Computed values

Q: What does r2SCAN, of the electrons alone, at long wavelengths give for triclinic SnTi₄O₁₀ (space group P-1)?
A: The optical refractive index is 2.473 and the birefringence δ is 0.235.

Q: What does HSE06 give for monoclinic Mo₂LaSbO₉ (space group C2/c)?
A: The formation enthalpy is -2.24 eV atom⁻¹.

Q: What does RPBE give for a (10-10)-oriented surface of kappa-phase Mo₄Zr₉B (remark: on the first side of (10−10), next to Zr)?
A: The RPBE energy barrier for NH₃ dissociation from the molecularly adsorbed state is 0.69 eV and the RPBE energy of the NH₃ dissociation transition state relative to the gas-phase molecule and clean surface is -0.105 eV.

Q: What does the study of doping limits (r2SCAN, against HSE06's band edges) give for orthorhombic Sc₂S₃ (space group Fddd)?
A: The EC − EF at the n-type doping limit is -0.74 eV and the p-type pinning level E_pin − E_VBM is 0.67 eV.

Q: What does G₀W₀@r2SCAN give for melilite-type ZnBa₂Ge₂O₇?
A: The theoretical Eg^QP (G₀W₀) is 6.01 eV.

Q: What does r2SCAN+rVV10 give for Y7CuI12 (space group R-3)?
A: The B0 is 26 GPa.

Task: estimate the r2SCAN result for a (10-12)-oriented surface of hexagonal LaHSiO₃ (space group P-62c).
Answer: surface energy 1.13 J/m^2

Q: What does r2SCAN give for a (001)-oriented surface of tetragonal BeLiAs (space group P4/nmm)?
A: The surface energy is 0.37 J/m^2.

Experimentally, ZnS0.5Te0.5 (alloy) has a band gap of 2.36 eV.
Task: estimate the HSE06 result for Zn2TeS (space group Cm).
Answer: theoretical lowest direct bandgap 2.15 eV and theoretical SOC-corrected band gap 2.03 eV

Task: estimate the HSE06 result for orthorhombic Sc₂TeS₂ (space group Fddd).
Answer: theoretical Eg 0.68 eV

Q: What does r2SCAN+rVV10 give for monoclinic Ga₂Ag₂Te₃S (space group C2)?
A: The average volume per atom is 27.6 Å³/atom.

Task: estimate the r2SCANh result for a neutral missing N atom (v_N) in orthorhombic ZnGeN₂ (space group Pna2₁).
Answer: vacancy-induced change in total magnetic moment 1 Bohr magnetons